Calculated properties

[DFT-PBE] MgPb (space group Pmma) (remark: without LO-TO splitting): highest zone-center phonon frequency = 156 cm-1
[DFT (r2SCAN)] Ge5C3 (space group Pm): density of states within about 0.2 eV of the Fermi level = 0.053 states/eV per atom
[DFT (r2SCAN)] Al1 Ga1 In1 O6 Y1 (space group R3), under biaxial strain of +1% in the (0001) plane, other dimensions fixed: mean distance to the nearest neighbour = 1.979 Å, shortest distance from In to its first shell of neighbours = 2.151 Å, longest distance from In to its first shell of neighbours = 2.286 Å
[DFT-PBE] vacancy-ordered double perovskite cesium hexachlorogermanate (space group Fm-3m), same cell size and shape as Cs2SnCl6: mean electron effective mass = 0.82 m_e
[DFT (LDA)] Dy1 Y1 (space group P-6m2), under uniaxial strain of +1.6% in the [0001] direction: mean transverse strain = -0.355 %
[GFN1-xTB (tight binding)] Mo3 Nb1 S7 Se1 (space group Pm), (001) in-plane biaxial strain of +1.5% (remark: doubtful: it relaxed to a cell whose proportions differ from the given one's by over 8%): volume = 18 Å³/atom
[SevenNet-l3i5 (machine-learned potential)] Y2GaAlO6 (space group P-6m2): bulk modulus = 166 GPa
[WC] Al4 Co1 Ni2 Ti1 (space group Pm): formation energy = -0.3 eV/atom
[DFT (LDA)] ordered Ge0.5Si0.5SSe (space group C2): elastic Debye temperature = 236.8 K
[MACE-MPA-0 (machine-learned potential)] ordered Hf0.25Zr0.75Se2 (space group Pm): volume = 24 Å³/atom
[SevenNet-0 (machine-learned potential)] As1 Cd2 Cl1 (space group P3m1): elastic constant C44 = 4.78 GPa
[PET-OMat-S (machine-learned potential)] Co3 Fe4 Pt1 (space group P4/mmm): volume = 12 Å³/atom
[PBE0] PbO, sheet, +0.75% biaxial strain in its plane: electron affinity = 1.4 eV
[WC] ordered Hg0.5Zn0.5S0.5Se0.5 (space group P3m1): volume = 25 Å³/atom
[PET-OMAD-S (machine-learned potential)] Mo5 N6 W1 (space group C2/m): lowest optical phonon at the zone centre (negative if imaginary) = 124.2 cm⁻¹
[DFT (LDA)] Cu1 H2 Li1 (space group P63/mmc) (remark: doubtful: it includes the strain energy of another functional's geometry): energy relative to the P4/mmm structure = 76.56 meV/atom
[MACE-MPA-0 (machine-learned potential)] Al4 Cu1 Ru1 (space group P4/mmm), under biaxial strain of +2% in the (001) plane, other dimensions fixed: energy relative to the unstrained cell = 10.57 meV/atom, mean in-plane stress, positive in tension = 4.865 GPa
[DFT-PBEsol] As1 Cl1 Ta1, freestanding sheet, +3.2% uniaxial strain along the shortest lattice vector, other dimensions fixed: mean distance to the nearest neighbour = 2.569 Å, height between the outermost atoms = 3.745 Å, shortest distance from As to its first shell of neighbours = 2.714 Å, longest distance from As to its first shell of neighbours = 2.714 Å
[MACE-MPA-0 (machine-learned potential)] ordered Hf0.25Zr0.75S2 (space group P-4m2): lowest optical phonon at the zone centre (negative if imaginary) = -35.96 cm⁻¹
[DFT-PBEsol] B8 N7 P1 (space group Pm), under uniaxial strain of -1.6% in the [010] direction: volume = 6 Å³/atom
[DFT (r2SCAN)] Co6 Fe1 Mn1 (space group P4/mmm), under uniaxial strain of -2.4% in the [110] direction: net magnetic moment = 1.9 μB/atom
[GFN1-xTB (tight binding)] zinc-blende CuCl (space group F-43m), -1.5% biaxial strain in the (110) plane: lowest optical phonon at the zone centre (negative if imaginary) = 218.8 cm⁻¹
[B3LYP] BaSrZrTiO6 (space group F-43m), -1% biaxial strain in the (001) plane: calculated smallest direct gap = 4.241 eV
[DFT (r2SCAN)] Al1 O4 Sc1 Zn1 (space group Imma): bulk modulus = 181 GPa